Simulation summary

When Ba4SiGe3 (Cm) (+1.6% uniaxial strain along [010]) is calculated with rMS-RPBEl, the calculated band gap is 0.00 eV. We ran r2SCAN+SOC on Al3VC2P2 (P-3m1) and found that its calculated band gap is 0.00 eV.